First-principles data

r2SCAN meta-GGA run on Bi3SbSi6S18 in P3 finished: enthalpy of formation = -0.52 eV/atom
SevenNet-0 (machine-learned potential) run on In4BiSb3O8 in #166 finished: enthalpy of formation = -1.18 eV/atom
PET-MAD-S 1.6 (machine-learned potential) run on SrAu2SnS4 in #23 finished: enthalpy of formation = -0.83 eV/atom
DFT (PBEsol) run on MgSnP in #166 finished: enthalpy of formation = -0.29 eV/atom
DFT-LDA run on PbClI in P4/nmm (remark: doubtful: it includes the strain energy of another functional's geometry) finished: enthalpy of formation = -1.28 eV/atom
MS-PBEl run on Al2Ga3N3As2 in #5 finished: enthalpy of formation = -0.39 eV/atom
r2SCAN+D3(BJ)-ATM run on ordered W0.4Mo0.6S0.4Se1.6 in #8, ultrathin sheet, 1 layer thick finished: enthalpy of formation = -0.70 eV/atom
PET-OMat-S (machine-learned potential) run on MnPd5 in #12 (remark: not the ground state) finished: enthalpy of formation = -0.17 eV/atom
DFT (PBEsol) run on Fe2Pt2PdNi2 in #12 finished: enthalpy of formation = -0.11 eV/atom
BLYP run on Pt4Si in #129 (remark: doubtful: it includes the strain energy of another functional's geometry) finished: enthalpy of formation = -0.30 eV/atom
r2SCAN meta-GGA run on VW2Fe4Ga in #47 (remark: doubtful) finished: enthalpy of formation = 0.15 eV/atom
MACE-MPA-0 (machine-learned potential) run on Zr2Ti2Nb2Ni9 in #1 finished: enthalpy of formation = -0.25 eV/atom
MS-B86bl run on WAs in #63 (remark: doubtful: it includes the strain energy of another functional's geometry) finished: enthalpy of formation = 0.16 eV/atom
r2SCAN meta-GGA run on Lu4CS3 in #65 finished: enthalpy of formation = -1.88 eV/atom
r2SCAN+rVV10 run on Fe4Pt3Pd2 in #12 finished: enthalpy of formation = -0.25 eV/atom
DFT-LDA run on NaCu3ZrSe2S2 in #35 finished: enthalpy of formation = -0.78 eV/atom
SevenNet-0+D3(BJ) (machine-learned potential) run on PbMnBr4 in P2/m, sheet, 1 layer finished: enthalpy of formation = -1.02 eV/atom
PET-OMAD-S (machine-learned potential) run on ordered GaSb0.5As0.5 in #65 finished: enthalpy of formation = -0.13 eV/atom
r2SCAN+SOC run on CaHf4Zn5 in #123 (remark: doubtful: it includes the strain energy of another functional's geometry) finished: enthalpy of formation = -0.21 eV/atom
rev-vdW-DF2 run on Ti3Ir in #225 (remark: doubtful: it includes the strain energy of another functional's geometry) finished: enthalpy of formation = -0.54 eV/atom
DFT (PBEsol) run on MoCoGe4 in #26 finished: enthalpy of formation = -0.15 eV/atom
MACE-MPA-0 (machine-learned potential) run on Ti2Ta3Si4 in #14 finished: enthalpy of formation = -0.65 eV/atom
r2SCAN meta-GGA run on CrSi2 in #70 finished: enthalpy of formation = -0.19 eV/atom; vs experimental value: CrSi2 (C40, P6222): formation enthalpy = -24 kcal/mol
rVV10 run on TiIrAl2 in #119 (remark: doubtful: it includes the strain energy of another functional's geometry) finished: enthalpy of formation = -0.63 eV/atom
DFT (PBEsol) run on Cs4N6BrCl in Cmmm finished: enthalpy of formation = -0.82 eV/atom
r2SCAN+rVV10 run on Sr6S5Se in #12 finished: enthalpy of formation = -2.52 eV/atom
DFT (PBEsol) run on Ag8Sn in #139 finished: enthalpy of formation = -0.02 eV/atom
r2SCAN+SOC run on Sc3Pt2Ga3 in P-62m finished: enthalpy of formation = -0.96 eV/atom
HSE06 hybrid DFT run on ordered NbW0.5Mo0.5 in #225 (remark: doubtful: it includes the strain energy of another functional's geometry) finished: enthalpy of formation = -0.09 eV/atom
r2SCAN meta-GGA run on LaAgSeTe in R-3m finished: enthalpy of formation = -1.39 eV/atom
r2SCAN+SOC run on Pb3SnS4 in C2/m (remark: doubtful: it includes the strain energy of another functional's geometry) finished: enthalpy of formation = -0.52 eV/atom
DFT-LDA run on NiAgAl2 in #123 (remark: doubtful: it includes the strain energy of another functional's geometry) finished: enthalpy of formation = -0.40 eV/atom